Zr2Pt9Cu [P4/mmm, tetragonal] was studied in r²SCAN, where its unscreened free-carrier plasma energy ħω_p equals 4.07 eV, its lowest bare plasma energy over all polarisations equals 3.57 eV, its solar-weighted absorptance of an optically thick sample equals 40 %, its daylight transmittance of a 10 nm film equals 11 %, its width of the hyperbolic region equals 0.00 eV and its average imaginary part of the interband relative permittivity (800–2500 nm) equals 30.
Within HSE, NaMnP2O7 [P21] is found to have a size of the largest magnetic moment inside any manganese atomic sphere of 3.37 μ_B.
Sc6Mg2N [Fm-3m] was studied in r²SCAN, where its bulk modulus equals 65 GPa.
Within r2SCAN+rVV10, C10H14CuO4 [P21/c, monoclinic] is found to have a N_V (300 K) of 9.5e+20 cm⁻³, a spacing between the uppermost valence band and the next one of like spin of 0.00 eV and an E_VBM − E_VBM(opposite spin) of 0.23 eV.
Within r2SCAN+rVV10, C23H28NO3P [P1, triclinic] is found to have a ΔE(VB1–VB2) of 0.73 eV.
HfNbPt4 [C2/m, monoclinic] was studied in r²SCAN, where its average imaginary part of the interband relative permittivity (800–2500 nm) equals 15.
Within r2SCAN shifted to the HSE06 gap, SrFeN2 [P-1, triclinic] is found to have a calculated onset–gap separation (E_onset − E_gap) of 0.07 eV, a photon energy at which the direct absorption coefficient reaches 10 μm⁻¹ of 1.33 eV, an α_dir(589 nm) of 43 per μm and a theoretical maximum power conversion efficiency of a 0.5 μm thick solar cell from direct absorption of 29.8 %.
AgTcCl4 [P-1, triclinic] was studied in r2SCAN+rVV10, where its average electron effective mass equals 13.00 m_e.
ScTi2GaN [P4/mmm] was studied in r²SCAN, where its lightness in the CIE L*a*b* color space equals 77, its CIELAB red-green coordinate a* equals -1, its b* equals -3 and its C* (CIELAB color) equals 3.
Within r²SCAN, Cr3N2 [R-3c, rhombohedral] is found to have a real part of the dielectric function at 633 nm of 2.9 and an imaginary part of the dielectric function at 633 nm of 23.
KTaV2O8 [Pnma, orthorhombic] was studied in r2SCAN shifted to the HSE06 gap, where its long-wavelength refractive index equals 2.00, its high-frequency dielectric constant equals 4.01, its real refractive index (589 nm) equals 2.07, its double refraction at long wavelengths equals 0.039, its birefringence value (Δn) at λ = 589 nm equals 0.036 and its Abbe no. equals 21.
Within r2SCAN+U, Fr2TlCoF6 [Immm, orthorhombic] is found to have a size of the Co NMR quadrupolar coupling C_Q of 235 MHz and a frequency of the uppermost Co NQR line of 50.3 MHz.